First-principles data

Formula & Space group & Method & Result \\
\hline
monoclinic Li2HfBr6 & C2/m, No. 12 & r2SCAN+rVV10, averaged at 300 K & average effective mass of holes 1.64 m_e \\
Cu9Ga13S24 & P-4 & a calculation of effective masses (r2SCAN on HSE06+D3's structure, without spin-orbit coupling) & average effective mass of holes 1.26 m_e; electron DOS mass 0.21 m_e; electron effective mass in the lightest direction 0.22 m_e; m*e along the heaviest axis 0.24 m_e; energy separation to the next conduction band at the CBM 0.53 eV; hole density-of-states effective mass 2.02 m_e \\
Bi2CdTa2O9 & I4/mmm & r2SCAN, averaged at 300 K & average effective mass of holes 2.73 m_e \\
orthorhombic Li4FeSb2 & Pma2, No. 28 & r2SCAN, averaged at 300 K & average effective mass of holes 0.47 m_e \\
Ac2ZnO4 & P4/nmm & r2SCAN, averaged at 300 K & average effective mass of holes 0.80 m_e \\
PbSb2O6-type CaSb2O6 & P-31m, No. 162 & r2SCAN+rVV10, averaged at 300 K & average effective mass of holes 4.50 m_e \\
trigonal CaMg5SbAs3 & P3m1, No. 156 & r2SCAN, averaged at 300 K & average effective mass of holes 0.72 m_e \\
ZnO2 & Pa-3 & r2SCAN, averaged at 300 K & average effective mass of holes 1.24 m_e \\
orthorhombic TaNbSe2Br2 & Pmn21, No. 31 & r2SCAN, averaged at 300 K & average effective mass of holes 0.77 m_e \\
orthorhombic Sc3AsSe2I2 & Immm, No. 71 & a calculation of effective masses (r2SCAN on HSE06+D3's structure, without spin-orbit coupling) & average effective mass of holes 0.33 m_e; electron DOS mass 1.59 m_e; electron effective mass in the lightest direction 0.34 m_e; m*e along the heaviest axis 2.07 m_e; energy separation to the next conduction band at the CBM 0.21 eV; hole density-of-states effective mass 0.42 m_e \\
cubic Ba3PbS4 & Pm-3m, No. 221 & r2SCAN+rVV10, averaged at 300 K & average effective mass of holes 0.31 m_e \\
tetragonal InBr & P4/nmm, No. 129 & r2SCAN, averaged at 300 K & average effective mass of holes 0.30 m_e \\
rhombohedral InGaO3 & R-3, No. 148 & a calculation of effective masses (r2SCAN on HSE06's structure, without spin-orbit coupling) & average effective mass of holes 2.66 m_e; electron DOS mass 0.22 m_e; electron effective mass in the lightest direction 0.22 m_e; m*e along the heaviest axis 0.22 m_e; energy separation to the next conduction band at the CBM 3.99 eV; hole density-of-states effective mass 11.77 m_e \\
cubic CsHgBO3 & P213, No. 198 & a calculation of effective masses (r2SCAN on HSE06's structure, without spin-orbit coupling) & average effective mass of holes 3.69 m_e; electron DOS mass 0.34 m_e; electron effective mass in the lightest direction 0.35 m_e; m*e along the heaviest axis 0.35 m_e; energy separation to the next conduction band at the CBM 2.90 eV; hole density-of-states effective mass 13.30 m_e \\
tetragonal NaCdAs & P4/nmm, No. 129 & r2SCAN+rVV10, averaged at 300 K & average effective mass of holes 0.38 m_e \\
ZnBe2I4Br2 & I-42d & r2SCAN+rVV10, averaged at 300 K & average effective mass of holes 3.60 m_e \\